First-principles data

| Formula | System | Theory | Remark | EB(Cu 2p3/2) (EF = 0, calibrated to one experimental line) [eV] | Cu 2p3/2 core-level shift with respect to the substrate line [eV] | Initial-state Cu 2p3/2 chemical shift referenced to the substrate signal [eV] | Final-state component of the Cu 2p3/2 CLS (referenced to the substrate line) [eV] |
|---|---|---|---|---|---|---|---|
| bare Cu(111) slab | surface Cu atom (bonded to 9 Cu, and to Br of the adsorbate; level with the adsorbate-free surface's top heavy atom; one of 3 alike) beside reacted SiH2Br2 (split into BrH2Si (on Cu) and Br (on Cu)), surface concentration Γ = 1.14 nm⁻² | r2SCAN ΔSCF on r2SCAN+rVV10 geometries | its lab check passed, but had no case like this; other products may be lower | 932.59 | -0.21 | -0.32 | 0.11 |